DFT results

CH3CH2O* on CH3-precovered Ru(0001), 5.9 CH3 nm⁻², in-plane cell area 1.02 nm²; r2SCAN+rVV10//rev-vdW-DF2 (remark: the same calculation in rev-vdW-DF2 missed its lab check on clean surfaces); formation energy relative to CH4(g), H2O(g) and H2(g) 1.18 eV; E_ads − E_ads(clean surface), positive if weaker 0.46 eV
gas-phase formation of SnClI3 and HCl from SnCl2I2 and HI by protonolysis; r2SCAN-D4//ωB97X-D3(BJ) (remark: the same calculation in ωB97M-V missed its lab check on activation energies); ΔH‡(298 K) relative to separated reactants on the singlet surface 52.7 kJ mol⁻¹